crystal & space group & case & functional & remark & result \\
\hline
free pair of neutral titanium and xenon atoms & - & lowest electronic state found, head-on collision, by centre-of-mass energy & scalar-relativistic MP2 & not checked against measurements & distance of closest approach at 1 eV 2.570 Å; distance of closest approach at 30 eV 1.496 Å; distance of closest approach at 100 eV 1.160 Å; distance of closest approach at 300 eV 0.879 Å; distance of closest approach at 1000 eV 0.616 Å; distance of closest approach at 3000 eV 0.4308 Å \\
Cu & Fm-3m, no. 225 & in shear on (111) along [-1-12], other stresses relaxed & r²SCAN & - & relative change in shear-plane spacing at 1.4% shear strain 0.0 %; relative change in shear-plane spacing at 3.5% shear strain 0.1 %; relative change in shear-plane spacing at 7% shear strain 0.3 %; relative change in shear-plane spacing at 10.5% shear strain 0.8 % \\
non-crystalline InGaZnO4 formed by cooling at 3 kelvin per picosecond & - & O atom (bonded to 2 In and 1 Ga; 3.77 Å from the defect) at interstitial H (charge -1; as H on metal; nearest metals Zn at 1.8 Å, In at 2.0 Å, Zn at 2.1 Å, Ga at 3.1 Å and Ga at 3.4 Å) & r²SCAN & not checked against measurements; a learned potential made the glass; usually not the lowest form at this charge; includes a lasting rearrangement of the glass; without the cell's charged background, about 0.2 eV higher per unit of positive charge; with the core hole its sign may differ & initial-state O 1s binding energy relative to the average for oxygen in the defect-free film -0.20 eV; O 1s BE shift (initial state only, same atom, defective minus pristine) -0.01 eV \\
ordered Hf0.5Zr0.5O2 & Pc, no. 7 & complex of a N-for-O substitution and a F-for-O substitution (N(O)–F(O)), polar orthorhombic phase, Hf and Zr in alternate (001) planes, charge +2, at a 3-fold site of O, C1 symmetry & PBEsol at r²SCAN's lattice & the structure may be metastable in r2SCAN & N-O bond distance at the defect site 1.522 Å; mean separation of the defect's fluorine atom from 2 neighbouring hafnium atoms 2.196 Å \\
wurtzite GaN with 4.17% Be and 4.17% Sn on the cation sublattice & - & stress-free, one quasi-random Ga44Be2Sn2N48 cell & r²SCAN+rVV10 & not checked against measurements & kt2 (electromechanical coupling) 1.6 % \\
polar orthorhombic (Pca21) ZrO2 with Sc on 12.5% of the cation sites and Ta on 12.5% of the cation sites & - & stress-free, one quasi-random Zr24Sc4Ta4O64 cell, uniform polarization reversal with the polar and spacer layers swapping roles & r²SCAN+rVV10 & not checked against measurements & energy of the switched state referenced to the as-built state, dopants staying on the same sites 2.1 meV per formula unit; ½ΔP on switching, c-axis component 54.1 μC/cm2 \\
SiO2 on the (0001) and (000-1) surfaces of 4H-SiC & - & O atom (bonded to 2 Si at 1.60 to 1.64 Å with an angle of 143°; 3.0 Å from the defect's centre; 1.7 Å into the amorphous SiO2 from the interface at the C face (000-1) of 4H-SiC) at interstitial H (charge +1; at the interface at the C face (000-1) of 4H-SiC) in a stack & PBEsol ΔSCF on HSE06 geometries & atoms' shifts narrowly missed their lab check; one small model of the interface & O 1s core-level shift relative to the same atom in the defect-free structure 0.78 eV; initial-state part of the defect-induced O 1s BE shift (same atom, with vs. without the defect) 0.78 eV; ΔEB^final(O 1s), screening term only, vs. the same atom without the defect 0.00 eV \\
β-Ga2O3 & C2/m, no. 12 & Hg-for-Ga substitution (Hg(Ga)), on the Ga site with 6 O neighbours at a mean 2.00 Å, net spin 2 μB at charge +1 and 1 μB at charge 0 & HISS & the host also self-traps holes; such barriers missed their lab check, and real ones can be far lower & ΔEb for hole capture, q = 0 (classical, from potential energy curves along the configuration coordinate) 0.13 eV; Marcus barrier for valence-band hole capture by the 0 charge state 0.10 eV \\
amorphous indium gallium zinc oxide with an atomic ratio of In:Ga:Zn = 2:1:3 & - & O atom (bonded to 2 In and 1 Ga; 3.24 Å from the defect) at an O vacancy holding one H (charge -1; as H on metal; the missing O was bonded to 1 In, 2 Ga and 1 Zn; nearest metals Ga at 1.3 Å, In at 1.7 Å, Zn at 2.7 Å, Ga at 3.1 Å and Zn at 3.3 Å) & LAK on r²SCAN geometries & such values missed their lab check; a learned potential made the glass; metals trap two of the electrons, and in HSE06 such forms are almost never as stable as charge +1 & ¹⁷O quadrupolar coupling constant C_Q 4.17 MHz \\
zinc oxide ZnO & - & Ag-for-Zn substitution (Ag(Zn)), charge +1, spin 1, about Cs symmetry, nucleus: Zn with 4 O at 1.95 to 2.01 Å, 3.41 Å from the atom with the most spin, mean of 2 alike & r²SCAN on HSE06 geometries & the isotropic part lacks core polarization & isotropic part of the zinc-67 hyperfine coupling -5.77 MHz; ⁶⁷Zn anisotropic hyperfine constant b (A∥ = a + 2b) -0.76 MHz \\
amorphous SiOCN with 11% H (modelled as Si40O40N18C10H14) & - & one NH3 molecule, at one cell's bottleneck, in a ring of 8 Si, 2 C, 1 N and 5 O atoms, centred 2.22 Å from the nearest atom of the undisturbed glass, closest contact H to N 1.91 Å, at the transition state & r²SCAN+rVV10 & the glass is a bond-switching model & highest harmonic vibrational wavenumber of the guest in the rigid glass 3570 cm-1; 2nd highest guest harmonic frequency in the frozen-host approximation 3520 cm-1; harmonic wavenumber ν̃ of the 3rd highest guest mode in a rigid glass matrix 3450 cm-1; harmonic wavenumber ν̃ of the 4th highest guest mode in a rigid glass matrix 1690 cm-1; harmonic wavenumber ν̃ of the 5th highest guest mode in a rigid glass matrix 1630 cm-1; harmonic wavenumber ν̃ of the 6th highest guest mode in a rigid glass matrix 1220 cm-1 \\
gas-phase reaction GeH3(SiH3) → GeH3 + SiH3 & - & - & PBE0-D3(BJ) & - & BDE at 298 K 298.4 kJ mol⁻¹; reaction entropy change at 298 K, 1 bar 155 J/(mol K) \\
the reaction Al(N(CH3)2)Cl* → AlCl* + N(CH3)2* on Al/Co-terminated CoAl(110) & - & - & harmonic transition-state theory on r²SCAN+rVV10//rev-vdW-DF2 & the same calculation in rev-vdW-DF2 missed its lab check on barriers; the slab's lower magnetic state isn't used & decadic logarithm of the forward rate coefficient in s⁻¹ at 200 °C 8.5; decadic logarithm of the forward rate coefficient in s⁻¹ at 300 °C 9.2; decadic logarithm of the forward rate coefficient in s⁻¹ at 400 °C 9.6; log10 of the site-normalized backward rate constant in s⁻¹ at unit coverages, 300 °C 8.9 \\
EI fragmentation Ni(CO)4 + e⁻ → [CO]⁺ + Ni(CO)3 + 2e⁻ (gas phase) & - & - & r²SCAN-D4//ωB97X-D3(BJ) & not checked against measurements & thermodynamic energy threshold E_thr at 0 K 15.23 eV \\
gas-phase reaction InH3(NMe3) → InH3 + NMe3 & - & - & ωB97M(2)//PBE0-D3(BJ) & this method missed its lab check & BDE at 298 K 94.7 kJ mol⁻¹ \\
dissociative attachment process e + MoClBr2 → Cl + MoBr2⁻ in the gas phase & - & - & B2GP-PLYP-D3(BJ)//ωB97X-D3(BJ) & not checked against measurements & thermodynamic energy threshold E_thr at 0 K 1.42 eV \\
subsurface F_i beneath Al/Ni-terminated NiAl(110) & - & 1.4 F atoms/nm², most stable site up to 2.15 Å deep & BEEF-vdW on rescaled rev-vdW-DF2 geometries & the same calculation in rev-vdW-DF2 missed its lab check on pure metals & F absorption energy relative to gas-phase HF − ½ H2 (negative = exothermic) 2.31 eV \\
TaBr* dissociation to Ta* and Br* on the Al-terminated Al3Ta(110) surface & - & - & optB88-vdW//rev-vdW-DF2 & this method puts whole depositions too far uphill & surface reaction energy ΔE, each adsorbate in its own cell 0.71 eV \\
amorphous In-Ga-Zn oxide (In:Ga:Zn = 5:1:3) & - & O atom (bonded to 4 In at 2.13 to 2.28 Å), defect-free, quenched sample 4 & r²SCAN & such values missed their lab check; a learned potential made the glass & ¹⁷O quadrupolar coupling constant C_Q -1.04 MHz; asymmetry parameter of the nuclear quadrupole interaction 0.14 \\
anatase TiO2 with 1 In for Ti and 1 V for Ti in 8 formula units & - & lowest arrangement found, stress-free, space group Cmm2, the ideal anatase cell's axes a ≤ b & PBEsol & not checked against measurements; the cell is polar, so this may be a frozen ferroelectric's response; includes local shifts around the defects & ionic contribution to the polarization based on formal charges 8.6 μC/cm2 \\
CH3CHCH3 adsorbed on Ni/Si-terminated NiSi(111) & - & - & optB88-vdW//rev-vdW-DF2 & the same calculation in rev-vdW-DF2 missed its lab check & E_f (vs. CH4(g), H2(g)) 0.67 eV \\
reaction Ru(dmbd)(CO)3(g) + 6 NH3(g) → Ru(s) + 6 HCN(g) + 3 CO(g) + 11 H2(g) & - & dmbd: 2,3-dimethylbutadiene & optB88-vdW//rev-vdW-DF2 & this method missed its lab check, putting depositions too far uphill & ΔE_elec of reaction 15.61 eV; ΔrG at 200 °C, pi = 1 bar for every gas 4.60 eV; ΔrG at 300 °C, pi = 1 bar for every gas 2.87 eV; ΔrG at 400 °C, pi = 1 bar for every gas 1.11 eV \\
AlN(0001) surface with 3/4 of the topmost Al atoms terminated by NH2 and the remaining 1/4 by NH3 & - & surface N atom (bonded to 3 H and Al; donating 3 H bonds to N; level with the surface's top heavy atom; one of 3 alike) & PBEsol ΔSCF on r²SCAN+rVV10 geometries & its lab check passed, but had no case like this; the slab has an unscreened polarization field & N 1s core ionization energy (vacuum-level reference, calibrated using one measured peak) 403.27 eV \\
orthorhombic antipolar ZrO2 (space group No. 61, Pbca) containing indium on 6.25% and tantalum on 6.25% of its cation sites & - & stress-free, one quasi-random Zr28In2Ta2O64 cell & PBEsol & not checked against measurements & total energy difference with respect to the polar Pca2_1 polymorph -9.8 meV per formula unit \\